Formula	Space group	Case	Functional	Relaxed interlayer spacing d_1,2 (layers numbered from the top) [angstrom]	Relaxed interlayer spacing d_2,3 (layers numbered from the top) [angstrom]	Relaxed interlayer spacing d_3,4 (layers numbered from the top) [angstrom]
cubic NiAl	Pm-3m, No. 221	freestanding 3.04 nm thick membrane with (110) surface orientation, made, 15 monolayers	r2SCAN meta-GGA	2.016	2.014	2.030
cubic Mo	Im-3m, No. 229	freestanding 0.63 nm thick membrane with (100) surface orientation, made, 4 atomic layers thick, top surface covered by an ordered chlorine overlayer at 10.1 atoms nm⁻²	r2SCAN meta-GGA	1.491	1.661	1.351
cubic RuAl	Pm-3m, No. 221	freestanding 3.01 nm thick membrane with (111) surface orientation, made, 35-atomic-layer slab with two Al-terminated surfaces	r2SCAN meta-GGA	0.653	0.928	0.865